Al₂Se₃ (space group #9); r²SCAN; percent change in lattice parameter a per 1% change in volume 0.43; percent change in lattice parameter b per 1% change in volume 0.36; percent expansion of the c axis for 1% volume expansion 0.21
ordered In₀.₅Al₀.₅Sb (space group #122); r2SCAN+rVV10; percent change in lattice parameter a per 1% change in volume 0.34; percent expansion of the c axis for 1% volume expansion 0.32
La4N2Te2S (space group C2/m); r2SCAN+rVV10; percent change in lattice parameter a per 1% change in volume 0.41; percent change in lattice parameter b per 1% change in volume 0.26; percent expansion of the c axis for 1% volume expansion 0.33
CsMnO4 (space group Pnma); r²SCAN; percent change in lattice parameter a per 1% change in volume 0.20; percent change in lattice parameter b per 1% change in volume 0.46; percent expansion of the c axis for 1% volume expansion 0.34
Pd₂LaGe₂ (space group #139); r²SCAN; percent change in lattice parameter a per 1% change in volume 0.37; percent expansion of the c axis for 1% volume expansion 0.26
kappa-Al₂O₃; r²SCAN; percent change in lattice parameter a per 1% change in volume 0.28; percent change in lattice parameter b per 1% change in volume 0.35; percent expansion of the c axis for 1% volume expansion 0.37
SrO₂ (space group #15); r²SCAN; percent change in lattice parameter a per 1% change in volume 0.00; percent change in lattice parameter b per 1% change in volume 0.58; percent expansion of the c axis for 1% volume expansion 0.19
SrAu5 (space group P6/mmm); r²SCAN; percent change in lattice parameter a per 1% change in volume 0.43; percent expansion of the c axis for 1% volume expansion 0.14
Zr5Te6 (space group P-3m1); r2SCAN+rVV10; percent change in lattice parameter a per 1% change in volume 0.34; percent expansion of the c axis for 1% volume expansion 0.31
ZrMo2O8 (space group C2/m); r2SCAN+rVV10; percent change in lattice parameter a per 1% change in volume 0.27; percent change in lattice parameter b per 1% change in volume -0.06; percent expansion of the c axis for 1% volume expansion 0.80
Sc5Rh4Si10 (space group P4/mbm); r²SCAN; percent change in lattice parameter a per 1% change in volume 0.31; percent expansion of the c axis for 1% volume expansion 0.39
beta-MoB₂; r²SCAN; percent change in lattice parameter a per 1% change in volume 0.37; percent expansion of the c axis for 1% volume expansion 0.26
La₂SiO₅ (space group #15); r²SCAN; percent change in lattice parameter a per 1% change in volume 0.37; percent change in lattice parameter b per 1% change in volume 0.43; percent expansion of the c axis for 1% volume expansion 0.31
MgCaSi (space group #62); r²SCAN; percent change in lattice parameter a per 1% change in volume 0.34; percent change in lattice parameter b per 1% change in volume 0.28; percent expansion of the c axis for 1% volume expansion 0.38
CdCu₂GeTe₂Se₂ (space group #42); r2SCAN+rVV10; percent change in lattice parameter a per 1% change in volume 0.31; percent change in lattice parameter b per 1% change in volume 0.31; percent expansion of the c axis for 1% volume expansion 0.38
GeSb₂Te₄ (space group #160); r2SCAN+rVV10; percent change in lattice parameter a per 1% change in volume 0.17; percent expansion of the c axis for 1% volume expansion 0.67
rhombohedral MnNiLa₂O₆ (space group #148); r2SCAN+U; percent change in lattice parameter a per 1% change in volume 0.33; percent expansion of the c axis for 1% volume expansion 0.34
Sr2MgGe2O7 (space group P-421m); r²SCAN; percent change in lattice parameter a per 1% change in volume 0.32; percent expansion of the c axis for 1% volume expansion 0.36
Mg2In (space group P-62m); r²SCAN; percent change in lattice parameter a per 1% change in volume 0.29; percent expansion of the c axis for 1% volume expansion 0.41
Y2Co3Al9 (space group Cmcm); r²SCAN; percent change in lattice parameter a per 1% change in volume 0.31; percent change in lattice parameter b per 1% change in volume 0.27; percent expansion of the c axis for 1% volume expansion 0.42
TeSe₂ (space group #166); r2SCAN+rVV10; percent change in lattice parameter a per 1% change in volume 0.19; percent expansion of the c axis for 1% volume expansion 0.62
Bi₂Mg₂Sr (space group #164); r2SCAN+rVV10; percent change in lattice parameter a per 1% change in volume 0.31; percent expansion of the c axis for 1% volume expansion 0.37
nordenskiöldine (CaSnB₂O₆); r²SCAN; percent change in lattice parameter a per 1% change in volume 0.19; percent expansion of the c axis for 1% volume expansion 0.62
NiTe (space group #166); r2SCAN+rVV10; percent change in lattice parameter a per 1% change in volume 0.23; percent expansion of the c axis for 1% volume expansion 0.53